DFT results

Formula; Method; Remark; Result
C2/c LuNbO4(010) on P41212 TeO2(110); r²SCAN+rVV10; -; "work of separation 0.580 J m⁻²; shortest interatomic distance across the interface 2.23 Å; interface dipole potential 0.799 eV"
InN(10-10) on a hexagonal GaN(11-20) substrate; r²SCAN+rVV10; -; "work of separation 1.97 J m⁻²; shortest interatomic distance across the interface 1.54 Å; interface dipole potential -0.0732 eV"
LiF(100) on a Sr2Sn(001) substrate; r²SCAN+rVV10; -; "work of separation 0.324 J m⁻²; shortest interatomic distance across the interface 2.70 Å; interface dipole potential -1.37 eV"
TaS2(0001) on a ZrSi2(010) substrate, fit 4; r²SCAN+rVV10; -; "work of separation 2.52 J m⁻²; shortest interatomic distance across the interface 2.52 Å; contact potential difference 2.67 eV"
P-3m1 SnS2(0001) on P-31m BaSb2O6(11-20); r²SCAN+rVV10; -; "work of separation 0.265 J m⁻²; shortest interatomic distance across the interface 2.93 Å; interface dipole potential -0.151 eV"
F-43m BN(110) on P63mc CdSe(11-20); r²SCAN+rVV10; -; "work of separation 0.304 J m⁻²; shortest interatomic distance across the interface 2.77 Å; interface dipole potential 0.336 eV"
Fm-3m Cu(100) on Pm-3m CuAu3(100); r²SCAN+rVV10; -; "work of separation 3.21 J m⁻²; shortest interatomic distance across the interface 2.45 Å; contact potential difference -0.345 eV"
R-3c Al2O3(0001) on R-3m Ge4As2Te7(0001); r²SCAN+rVV10; -; "work of separation 0.493 J m⁻²; shortest interatomic distance across the interface 2.92 Å; interface dipole potential 0.970 eV"
TaO2(100) on a MgI2(0001) substrate, fit 2; r²SCAN+rVV10; this method failed a lab check: work of separation; work of separation 0.231 J m⁻²
P-3m1 SnS2(0001) on P212121 BaGeO3(001); r²SCAN+rVV10; -; "work of separation 0.279 J m⁻²; shortest interatomic distance across the interface 3.01 Å; interface dipole potential 0.339 eV"
NbC(001) with a Cr(110) overlayer; r²SCAN+rVV10; -; "work of separation 3.22 J m⁻²; min(W_sep, 2γ_metal) 3.22 J m⁻²; contact angle (CA) 88.5 °; interfacial distance 1.57 Å"
HfS2(0001) on an AgAlS2(110) substrate; r²SCAN+rVV10; -; "work of separation 0.205 J m⁻²; shortest interatomic distance across the interface 3.33 Å; interface dipole potential -0.0145 eV"
NaBr(100) on a Li2PdO2(001) substrate; r²SCAN+rVV10; -; "work of separation 0.283 J m⁻²; shortest interatomic distance across the interface 2.86 Å; interface dipole potential -0.0896 eV"
HfSiO4(100) on a tetragonal PbTiO3(100) substrate; r²SCAN+rVV10; -; "work of separation 1.61 J m⁻²; shortest interatomic distance across the interface 1.90 Å; interface dipole potential 1.78 eV"
MgCl2(0001) on a BaF2(111) substrate; r²SCAN+rVV10; -; "work of separation 0.181 J m⁻²; shortest interatomic distance across the interface 3.07 Å; interface dipole potential -0.168 eV"
HoRh(110) on a KCl(100) substrate; r²SCAN+rVV10; this method failed a lab check: work of separation; work of separation 0.465 J m⁻²
ZnAl2O4(100) on a ZnCr2O4(100) substrate; r²SCAN+rVV10; -; "work of separation 6.19 J m⁻²; shortest interatomic distance across the interface 1.89 Å; interface dipole potential 0.806 eV"
BaB2O4(11-20) on a tetragonal GeO2(110) substrate; r²SCAN+rVV10; -; "work of separation 0.634 J m⁻²; shortest interatomic distance across the interface 1.78 Å; interface dipole potential -2.04 eV"
R-3m Sb(0001) on P-3m1 MgBr2(0001); r²SCAN+rVV10; this method failed a lab check: work of separation; work of separation 0.172 J m⁻²
Fm-3m NaBr(100) on I-42d MgSiAs2(001); r²SCAN+rVV10; -; "work of separation 0.265 J m⁻²; shortest interatomic distance across the interface 2.78 Å; interface dipole potential -1.96 eV"
GaAs(100) on a Bi2OS2(001) substrate; r²SCAN+rVV10; -; "work of separation 0.561 J m⁻²; shortest interatomic distance across the interface 2.78 Å; interface dipole potential 0.608 eV"
P4/nmm LaOF(001) on I4/mmm Bi2O2Se(103), fit 2; r²SCAN+rVV10; -; "work of separation 0.892 J m⁻²; shortest interatomic distance across the interface 2.33 Å; interface dipole potential 0.788 eV"
NaCl(100) on a BaTe(100) substrate; r²SCAN+rVV10; -; "work of separation 0.273 J m⁻²; shortest interatomic distance across the interface 3.21 Å; interface dipole potential -0.432 eV"
Ar(100) on an InBO3(10-14) substrate; r²SCAN+rVV10; -; "work of separation 0.172 J m⁻²; shortest interatomic distance across the interface 3.13 Å; interface dipole potential -0.407 eV"
hexagonal CdSe(10-10) on a HgCdTe2(100) [zincblende (110)] substrate; r²SCAN+rVV10; -; "work of separation 0.261 J m⁻²; shortest interatomic distance across the interface 2.80 Å; interface dipole potential 0.466 eV"
ZnSiAs2(100) on a TiO2(112) (I4_1/amd) substrate; r²SCAN+rVV10; -; "work of separation 0.550 J m⁻²; shortest interatomic distance across the interface 2.01 Å; interface dipole potential -0.637 eV"
LiOH(001) on a BeS(110) substrate, fit 2; r²SCAN+rVV10; -; "work of separation 0.182 J m⁻²; shortest interatomic distance across the interface 2.38 Å; interface dipole potential -0.164 eV"
NaCl(110) on a Te2O5(001) substrate, fit 2; r²SCAN+rVV10; -; "work of separation 0.451 J m⁻²; shortest interatomic distance across the interface 2.26 Å; interface dipole potential 0.134 eV"
SnF3(100) on a tetragonal BaTiO3(100) substrate; r²SCAN+rVV10; -; "work of separation 0.975 J m⁻²; shortest interatomic distance across the interface 1.96 Å; interface dipole potential 1.81 eV"
TiB2(0001) on a Ti3InN(111) substrate, fit 2; r²SCAN+rVV10; -; "work of separation 7.36 J m⁻²; shortest interatomic distance across the interface 2.32 Å; contact potential difference 1.72 eV"
Fm-3m Au(110) on P6/mmm YSi2(10-10), fit 4; r²SCAN+rVV10; -; "work of separation 2.72 J m⁻²; shortest interatomic distance across the interface 2.43 Å; contact potential difference 0.462 eV"
Pm-3m PdCu3(100) on R-3m NaN3(01-12); r²SCAN+rVV10; this method failed a lab check: work of separation; work of separation 0.579 J m⁻²